[r2SCAN+U] Zn₂Ni₁₁O₁₃ [#71]: energy above the hull (EAH) = 18 meV atom⁻¹, density = 6.81 g cm⁻³
[r2SCAN+U] inverse weberite MnVF₅·2H₂O: energy above the hull (EAH) = 0.0 meV atom⁻¹, density = 2.86 g cm⁻³